Computed values

| formula | space group | functional | energy of formation [eV/atom] | lab value |
|---|---|---|---|---|
| Zr6RePb2 | #189 | r²SCAN | -0.28 | - |
| LiZn4P3 | #160 | LAK | -0.43 | - |
| TlTmO2 | R-3m | r²SCAN | -2.65 | - |
| NaMgP | #189 | r²SCAN | -0.65 | - |
| Sc2HfSe3S | #38 | r²SCAN+rVV10 | -1.85 | - |
| LiGeCl3 | #173 | r²SCAN | -1.34 | - |
| Li2PtSi | P63/mmc | r²SCAN | -0.67 | - |
| lanthanum oxychloride | #166 | r²SCAN | -3.40 | LaOCl (P4/nmm): formation enthalpy = -3.524 eV/atom (298 K) |